clean Ge(001)-2×1, strained by +1.5% in its plane, reaction GeH4(g) → GeH3* + H* (dissociative adsorption) at the two atoms of one dimer (bare Ge and bare Ge), 2.64 nm² cell
functional: r2SCAN+rVV10
remark: not checked against measurements
reactant adsorption energy (negative if bound): -0.40 eV
reaction energy relative to the separated reactants: -1.69 eV

(110)-oriented silicon in which every top surface atom carries one F atom, etch step (*Si)SiF3 + HF(g) → *SiH + SiF4(g) (HF breaking the last Si-Si back bond; once the site has reacted with 2 F2), simulation cell of 1.25 nm²
functional: r2SCAN+rVV10
remark: not checked against measurements
E_ads of the reactant (negative if bound): -0.29 eV

Si(001)-(2×1):H with one Ge atom in the nearest like top-layer position not directly bonded to the reaction site, which is itself not part of the H coverage, reaction Si2H6(g) → SiH3* + SiH3* (dissociative adsorption) at the two atoms of one dimer (bare Si and bare Si), A = 2.36 nm² per surface cell
functional: HSE06-D3(BJ)//r2SCAN+rVV10
remark: not checked against measurements
reactant adsorption energy (negative if bound): -0.59 eV
reaction energy relative to the separated reactants: -2.88 eV

α-cristobalite SiO2(101) with 4.9 single silanols per nm², reaction O-AlMe2* + NH3 → O-AlMe(NH2)* + CH4 (co-reactant's ligand exchange; following O-H* + AlMe3 → O-AlMe2* + CH4; the grafted Al is bonded to one O and one OH of the surface), 1.63 nm² cell
functional: rev-vdW-DF2//r2SCAN+rVV10
remark: not checked against measurements
reactant adsorption energy (negative if bound): -0.97 eV
reaction energy ΔE, separated reactants → separated products, at the most favorable site found: -1.23 eV
energy change from separated reactants to products still adsorbed on the surface: -0.59 eV

4H-polytype SiC, (000-1) surface with bilayer steps, remaining dangling bonds terminated by H, reaction SiH4(g) → SiH3* + H* (dissociative adsorption) at two neighbouring atoms of a step's edge (bare Si and bare Si), A = 2.62 nm² per surface cell
functional: rev-vdW-DF2//r2SCAN+rVV10
remark: not checked against measurements; a structure isn't fully relaxed; its electronic state is in doubt
reactant adsorption energy (negative if bound): -0.27 eV
reaction energy relative to the separated reactants: -2.94 eV